Calculated properties

crystal & space group & system & functional & Debye temperature Θ_D from the average sound velocity [K] \\
\hline
Ca2MnS3 & P-3m1, no. 164 & in the Ca2MgS3 lattice & PBEsol & 418.6 \\
CuAg4 & Immm, no. 71 & - & PBEsol & 226.8 \\